Simulation summary

Task: estimate the HSE06+D3 result for Ag2SiTe2Se [Cmc21].
Answer: ΔEf -0.13 eV/atom

Q: What does HSE06 give for TlLaMo2O8 [I-4]?
A: The ΔEf is -2.24 eV/atom.

Q: What does HSEsol give for InGaTeO6 [P321]?
A: The ΔEf is -1.55 eV/atom.

Task: estimate the r²SCAN result for La3AlTe6 [No. 18].
Answer: ΔEf -1.54 eV/atom

Q: What does r²SCAN give for ZnWN2 [No. 194]?
A: The ΔEf is -0.41 eV/atom.

Task: estimate the r2SCAN+rVV10 result for Li6ZnGe3Te2S8 [C2].
Answer: ΔEf -0.94 eV/atom

Task: estimate the r²SCAN result for Zr19N20 [R-3m].
Answer: ΔEf -1.87 eV/atom

Q: What does HSE06+D3 give for W3O7(PO4)F [No. 1]?
A: The ΔEf is -2.10 eV/atom.

Q: What does HSE06 give for Ba3Ti2Nb2O12 [R3m]?
A: The ΔEf is -3.05 eV/atom.

Q: What does r²SCAN give for Sc5Ti4N6 [No. 2]?
A: The ΔEf is -1.69 eV/atom.

Task: estimate the r2SCAN+rVV10 result for CsSb [P212121].
Answer: ΔEf -0.62 eV/atom

Task: estimate the r²SCAN result for WGa4 [No. 229].
Answer: ΔEf -0.09 eV/atom